compound  space group  method  result
Ca3Cu2Al3  Pnma  r2SCAN  enthalpy of formation -0.2 eV atom⁻¹
AuAl5Te8  P-42m  r2SCAN+rVV10  mean energy of the filled tellurium 5p states measured from the valence band edge -3.18 eV
AgPdPtF6  P42nm  r2SCAN  valence-band hole effective mass within the ab plane 1.6 m₀; m_h* along c 21 m₀
Zr₂Nb₄Al₃C₃  C2/c, No. 15  r2SCAN  enthalpy of formation -0.7 eV atom⁻¹